hafnium carbide (HfC) [Fm-3m], Ga incorporated on the Hf sublattice | RPBE on r2SCAN geometries (remark: not checked against measurements) | solution energy (against bulk Ga and bulk Hf) 5.71 eV
diamond (carbon), substitutional Te dopant, +1 charge state with 1 unpaired e⁻, excluding scattering by free carriers | r2SCAN + T-matrix and Boltzmann transport (remark: this method missed its lab check on dopants that give free carriers; leaves out scattering by the defect's spin or reorientation) | threshold defect concentration (lowering the lattice thermal conductivity at 300 K by 10%) 8.1e+17 cm⁻³ | threshold defect concentration (lowering the lattice thermal conductivity at 300 K by 50%) 1.2e+19 cm⁻³
oxygen-vacancy–fluorine complex near the interface of an amorphous HfO2 film on amorphous Al2O3, 1.9 Å into the a-Al2O3 from interface 1 | HSE (remark: one site in one model; not checked against measurements) | binding energy (positive if bound) relative to interstitial F 5.5 Å into the amorphous Al2O3 (Fermi level at the CBM of amorphous HfO2) -1.12 eV
an O vacancy with added H near the interface of amorphous Al2O3 on amorphous SiO2, 2.6 Å into the amorphous Al2O3 from interface 1 | HSE (remark: one site in one model; includes a wider rearrangement of the stack; a lower structure may be missing; the passivant doesn't stay bonded at the defect; its depth differs with its charge; not checked against measurements) | passivation reaction energy (negative if exothermic) exchanging atoms with H2 molecules (Fermi level at mid-gap of amorphous Al2O3) 0.13 eV
monoclinic zirconia, La incorporated on the Zr sublattice next to Y incorporated on the Zr sublattice, charge -1, spin 1/2, about C1 symmetry, nucleus: Y with 7 O at 2.16 to 2.48 Å, part of the defect, 2.17 Å from the atom with the most spin | DD-PBE0 on HSE06 geometries (remark: this charge is never the stable one) | net spin on the atom (in its Voronoi cell) -0.008 electrons
H-transfer step from adsorbed CH3CH2I to the Co(0001) surface, CH3CH2I* → CH2CH2I* + H* | harmonic transition-state theory on optB88-vdW//rev-vdW-DF2 (remark: the same calculation in rev-vdW-DF2 missed its lab check on barriers; the path may rise further; only an estimate, as no saddle converged; a reactant or product has no intact minimum; further bonds break past the saddle) | log10 of the forward rate constant in s⁻¹ (200 °C) 9.3 | log10 of the forward rate constant in s⁻¹ (300 °C) 9.8 | log10 of the forward rate constant in s⁻¹ (400 °C) 10.1 | log10 of the reaction probability per collision from the gas (300 °C) 0.0
HfZrO4 [Pc], Al on Hf's site next to interstitial H, polar orthorhombic phase, Hf and Zr in alternate (001) planes, charge -1, spin 1/2, about C1 symmetry, nucleus: Zr with 7 O at 2.07 to 2.25 Å, 3.54 Å from the atom with the most spin | PBEsol on HSE06 geometries (remark: hardly checked against measurements for such a metal; this charge is never the stable one; much of the isotropic part may be the PAW potential's error; the isotropic part is numerically unsure by about 3 MHz; the orbital term is left out, and may be large; the isotropic part lacks core polarization) | isotropic ⁹¹Zr hyperfine coupling a -12.0 MHz
fluorinated bixbyite In2O3(111), with 3.4 bridging F per nm², F atom (bonded to 3 In of the surface) of reacted MoF6 (split into F5MoO (with O from the slab, on In) and F (on In)), coverage 0.56 per nm² | PBEsol ΔSCF on r2SCAN+rVV10 geometries (remark: its lab check passed, but had no case like this; other products may be lower) | core-level F 1s binding energy (from the vacuum level of the adsorbate-free surface, calibrated to one measured line) 690.13 eV
PZT 50/50 (Pb2ZrTiO6) [R3m], Pt incorporated on the Pb sublattice, substitutional site 3a, coordination number 9 with O ligands, mean bond length at the site 2.77 Å | HSE (remark: spin-orbit coupling matters here, and is left out; less sure for a partly filled d or f shell; a charge may not be stable; the host's gap is unsure) | transition level above valence band (+4/+2) 0.18 eV | transition level below conduction band (+4/+2) 3.74 eV
adsorbate-free GaAs(001)-β2(2×4), neutral Se atom on As's site, surface supercell of 2.55 nm² | r2SCAN+rVV10 (remark: this method missed its lab check; the reference has a trapped carrier, so it depends on that one's depth) | segregation energy from the seventh atomic layer to the top atomic layer (negative if favourable) -0.57 eV | segregation energy from the seventh atomic layer to the fifth atomic layer (negative if favourable) -0.21 eV
wet-etch step in which aqueous HF cleaves the Si-H bond on silicon (modeled as the cluster SiH(SiH3)2-H), no added explicit water, 1 mol L⁻¹ etchant, direct reaction path bypassing any adduct | LC-ωPBE-D3(BJ)/SMD//B3LYP-D4 (remark: this method missed its lab check) | Gibbs energy barrier at 25 °C (largest rise from the reactants or any minimum reached first) 171.4 kJ/mol | log10 of the Eyring rate per bond in s⁻¹ (25 °C, 1 mol/L of etchant) -17.2
α-quartz SiO2(10-10) surface with 7.6 vicinal Si-OH groups per nm², etch step (*O)3Si(OH) + HF(g) + H2O(g) → (*O)2SiF(OH) + *OH + H2O(g) (HF breaking the Si-O back bond, with H2O as the proton's relay), in-plane cell area of 1.31 nm² | RPBE//r2SCAN+rVV10 (remark: not checked against measurements; a better way to the gas may need less) | desorption energy of the gaseous product 0.03 eV
tantalum diboride (TaB2) [P6/mmm], Pt incorporated on the B sublattice | RPBE on r2SCAN geometries (remark: not checked against measurements) | solution energy (against bulk Pt and bulk B) 1.73 eV
Ti2AlN [P63/mmc], Rh incorporated on the N sublattice | r²SCAN (remark: not checked against measurements) | solution energy (against bulk Rh and N2) 7.44 eV
In-Zn-O in the amorphous phase (In:Zn at. ratio 1:1), In atom (bonded to 5 O; 3.86 Å from the defect) at an O vacancy (charge 0; the missing O was bonded to 3 In; nearest metals In at 2.0 Å, In at 2.3 Å, In at 2.6 Å, Zn at 3.2 Å and Zn at 3.3 Å) | LAK on r2SCAN geometries (remark: such values missed their lab check, which had only other elements; a learned potential made the glass; it may ionize in a larger cell) | quadrupole coupling C_Q of ¹¹⁵In -283 MHz
clean rhodium (111) surface, ordered monolayer of the carboxylic acid C7H6O2 (R-COOH → RCOO* + ½ H2, R = phenyl) | optB88-vdW on rev-vdW-DF2 geometries (remark: this kind of calculation missed its lab check) | packing density with the lowest energy per molecule (out of 3.22, 4.02 and 4.6) 4.02 molecules/nm²
tetragonal strontium titanate [I4/mcm], Cr incorporated on the Ti sublattice, charge +1, spin 1/2, about C1 symmetry, nucleus: Sr with 12 O at 2.65 to 2.95 Å, 3.31 Å from the atom with the most spin | r2SCAN on HSE06 geometries (remark: some of the distortion may be the host's own; the isotropic part lacks core polarization) | isotropic ⁸⁷Sr hyperfine coupling a -0.69 MHz | axial ⁸⁷Sr hyperfine coupling b (A∥ = a + 2b) -0.13 MHz
bcc iron, substitutional Sc dopant | RPBE (remark: this method missed its lab check) | change in formation energy at a hydrostatic volume change of -1.5% 131 meV | change in formation energy at a hydrostatic volume change of +1.5% -134 meV | change in formation energy at -2% biaxial strain in the (110) plane 208 meV | change in formation energy at +2% biaxial strain in the (110) plane -194 meV | change in formation energy at -1% strain under uniaxial stress along [100] 26 meV | change in formation energy at +1% strain under uniaxial stress along [100] -27 meV
the Pt vacancy on Si-terminated I4/mmm Pt2Si(110), ideal cut, lowest-energy termination | r²SCAN (remark: this method missed its lab check on pure metals' adatoms; may not be converged with the cell's size) | migration barrier (across [-110]) 1.21 eV | activation energy of diffusion, formation plus migration (across [-110], stoichiometric crystal at 300 °C) 1.68 eV
H_i near the SiO2/Al0.25Ga0.75N interfaces (polar faces of Al0.25Ga0.75N), 4.8 Å into Al0.25Ga0.75N from interface 2, N face (000-1) of Al0.25Ga0.75N against SiO2, bonded to 1 N at charge +1 and to 3 Al at charge -1 | HISS (remark: one site in one model; the same calculation in HSE06 missed its lab check) | effective correlation energy U (charge 0) -2.32 eV
silicon carbodiimide nitride (Si2CN4) [Aea2], Au incorporated on the Si sublattice, chemical potentials referenced to the elemental phases | r2SCAN with HSE06 band edges (remark: not converged with the cell's size; not checked against measurements) | formation energy with Fermi level in mid gap 8.11 eV | most stable charge with Fermi level in mid gap -2 e
Ga vacancy with 2 added H near the amorphous Al2O3/amorphous InGaZnO4 interface, 2.2 Å into the a-InGaZnO4 from interface 1 | r²SCAN (remark: one site in one model; includes a wider rearrangement of the stack; the passivant doesn't stay bonded at the defect; an unsure charge correction; not checked against measurements) | binding energy (positive if bound) relative to 2 separate atoms of interstitial H 4.7 Å into the amorphous InGaZnO4 (Fermi level at the VBM of amorphous InGaZnO4) -0.65 eV
reaction Hf(N(CH3)2)2(NH3)(Cp)* → Hf(N(CH3)2)2(NH2)(Cp)* + H* on Hf/N-terminated HfN(100) | harmonic transition-state theory on r2SCAN+rVV10//rev-vdW-DF2 (remark: the same calculation in rev-vdW-DF2 missed its lab check on barriers; the barrier may be too low, as DFT didn't follow the whole path) | log10 of the forward rate constant in s⁻¹ (200 °C) 3.6 | log10 of the forward rate constant in s⁻¹ (300 °C) 5.3 | log10 of the forward rate constant in s⁻¹ (400 °C) 6.5 | log10 of the backward rate constant in s⁻¹ (300 °C, per site at unit coverages) -11.3
glassy WO3, reaction W-O + H2S → W-SH + H-O of one molecule with one W-O bond, single 1.94 Å bond picked for low TS energy, attacked W 5-fold coordinated by O, leaving O 2-fold coordinated by W, bond angle at that O 105° | rev-vdW-DF2 on r2SCAN+rVV10 geometries (remark: barely checked against measurements; a learned potential made the glass; other bonds change too; its cells are open ones, with large voids; probably about 0.2 eV too low, to judge by coupled cluster on molecules; the search is unsure in glasses with a metal; the attacked bond doesn't fully break; counted from a lower form of the glass) | transition-state energy (relative to the free gas and the empty glass) -0.19 eV